Compound; Space group; System; Functional; Remark; Result
tetragonal ZrNi2Si2; I4/mmm, no. 139; zinc dopant on a nickel site, substitution level 1/10; hybrid DFT (HSE06); -; density of states within about 0.4 eV of the Fermi energy 0.340 states/eV per atom
ilmenite NiTiO3; -; scandium dopant on a nickel site, with 25% scandium; r2SCAN-L; not the ground state; "total spin moment per cell 5 Bohr magnetons; largest local spin magnetic moment μ_spin 1.483 Bohr magnetons"
monoclinic Ni7Al3; C2/m, no. 12; (010) facet, 7.3 Å thick film; DFT (PBEsol); -; WF 4.7 eV
Au3Cu; Pm-3m; Ge substituting for Cu, 1 in 8; r2SCAN+SOC; -; density of states within about 0.4 eV of the Fermi energy 0.319 states/eV per atom
Mg2Au2Ag; P4/mbm; (101) surface, 11.9 Å film; DFT (PBEsol); -; density of states within about 0.2 eV of the Fermi energy 0.334 states/eV per atom
monoclinic ordered Cd0.8Hg0.2O; C2/m, no. 12; (100) facet, 4.8 Å thick film; DFT (PBEsol); -; surface formation energy 1.3 J/m²
GeS; -; nitrogen dopant on a sulfur site in a sheet, with 11.1% nitrogen; DFT (r2SCAN); -; "thickness between the outermost atoms 1.467 angstrom; average bond length at the dopant site (3 nearest neighbors) 1.954 angstrom; relative variation of the area per atom -2.775 %"
TbIr2Si2; P4/nmm; -; r2SCAN+SOC; -; net spin moment 1.2 μB/atom